Calculations on wz-GaN:Zn,W with 6.25% Zn and 2.08% W as percentages of all cation sites (zero stress, one Ga₄₄Zn₃WN₄₈ special quasirandom structure (SQS)) with r²SCAN (remark: the same calculation in HSE06 missed its lab check) yield a calculated electronic band gap (counting any defect levels) of 1.6 eV.
With HSE, we obtain for an O vacancy with added H near the interface of HfO2/SiO2 on Si0.75Ge0.25(001) strained to Si (in amorphous SiO₂ on top of Si₀.₇₅Ge₀.₂₅(001), 0.1 Å away from their boundary, interface 1) (remark: one site in one model) a total spin magnetic moment (q = -1) of 0.00 Bohr magnetons, a minimum bond length at the H atom (H–Si bond), charge state -1 of 1.533 Å and an IAO charge on the hydrogen atom (q = -1) of -0.19 e.
Calculations on the reaction Si-O + H2 → Si-H + H-O of one molecule with one Si-O bond in borophosphosilicate glass with three B and two P to 14 Si (modelled as Si28B6P4O75) (at one 1.62 Å bond picked as typical, with the attacked Si bonded to 4 O, and the leaving O to 2 Si at an angle of 143° to the bond, with the molecule beside it, before it reacts) with r2SCAN+rVV10 (remark: the glass is a bond-switching model) yield a separation between the Si under attack and the departing O of 1.62 Å, a d(Si–H) between the attacked atom and the attacking atom from the molecule of 2.92 Å, an attacking hydrogen–transferred hydrogen separation of 0.74 Å and a leaving O–transferred H separation of 3.00 Å.
With r2SCAN+rVV10, we obtain for β-Si₃N₄(101̄0) after N → 3 F substitution at 6.0 sites/nm² on the clean surface (1.32 nm² surface cell) (remark: a rebuilt layer, which a real surface needn't reach) a change in vacuum level on surface modification, aligned to the potential in the slab interior of 0.83 eV.
Calculations on the B-Ge pair (B_Al–Ge_Al) in wurtzite AlN [P6₃mc] (ground-state configuration in each charge state) with HSE (remark: not checked against measurements) yield a lowest principal elastic dipole moment at charge +1 and E_F = E_v (positive sign: defect expands the lattice) of -17.6 eV, a middle eigenvalue of the elastic dipole tensor, charge state +1, E_F at the valence band maximum (positive for lattice expansion) of -16.4 eV and a largest principal value of the elastic dipole tensor in charge state +1 with the Fermi level at the VBM (positive for lattice expansion) of -6.2 eV.
With r²SCAN, we obtain for lanthanum-doped wurtzite AlN (8.33% of cation sites) ((0001) thin film, in-plane biaxial strain +1%, one Al₄₄La₄N₄₈ quasirandom supercell, homogeneous ferroelectric switching along the path through the planar h-BN-like configuration) (remark: not checked against measurements) a switching barrier E_b of 385.3 meV per formula unit, an end-point energy difference of the switching path (final minus initial) at fixed dopant arrangement of 1.1 meV per formula unit and a P_sp (half the switching charge along c) of 122.4 μC cm⁻².
Calculations on a Zn atom (bonded to 4 O at 1.89 to 2.02 Å) in amorphous InGaZnO₄ quenched at 3 K/ps (defect-free quenched configuration #1) with r2SCAN with semicore states (remark: such values missed their lab check; a learned potential made the glass) yield a ⁶⁷Zn quadrupolar coupling constant C_Q of -12.1 MHz.
With scalar-relativistic r2SCAN, we obtain for an isolated neutral F–Ru atom pair (lowest-energy electronic state found) a HOMO energy at 0.2 Å of -4.81 eV, a HOMO energy at 0.25 Å of -4.63 eV, a HOMO energy at 0.3 Å of -4.51 eV, a HOMO energy at 0.35 Å of -4.60 eV, a HOMO energy at 0.4 Å of -4.82 eV and a HOMO energy at 0.45 Å of -5.03 eV.
Calculations on an extra Ga atom in porous organosilicate glass (SiCOH) with two methyl groups to three Si (Fermi level at mid-gap) with DD-PBE0 on r2SCAN geometries (remark: not checked against measurements; the glass is a bond-switching model) yield a stable charge state q of 1 e.
Calculations on the gas-phase dissociative electron attachment e⁻ + Cu(OMe)2 → Cu(OMe)⁻ + OCH3 with CCSD(T)//ωB97X-D3(BJ) (remark: not checked against measurements) yield a thermodynamic threshold (T = 0 K) of 1.52 eV.
With HSE06 on r2SCAN geometries, we obtain for substitutional Rh on the Si site at the 90° Shockley partial dislocation in Si [Fd3̄m] (Burgers vector 1/6⟨112⟩, line along ⟨110⟩, glide plane (111), core structure: glide set, with the double-period reconstruction, one defect per 15.4 Å of line) (remark: not checked against measurements) a most stable charge state at the dislocation core with the Fermi level at mid-gap of -1 e, a ground-state charge of the defect in bulk material away from the dislocation, E_F at the middle of the band gap of 1 e, an ε(0/-1) − E_VBM,bulk at the core of 0.29 eV, a Fermi level above the bulk VBM at which the defect in the bulk changes between charge states +1 and 0 of 0.59 eV and a Fermi level above the bulk VBM at which the defect in the bulk changes between charge states 0 and -1 of 0.88 eV.
Calculations on CsCl-type ScAg with HSE (remark: not checked against measurements) yield an areal ballistic conductance for transport normal to the (001) plane of 0.704 ×10¹⁵ S/m², an areal ballistic conductance for transport normal to the (110) plane of 0.808 ×10¹⁵ S/m², an areal ballistic conductance for transport normal to the (111) plane of 0.862 ×10¹⁵ S/m² and an average Sharvin conductance per unit area over all plane orientations of 0.798 ×10¹⁵ S/m².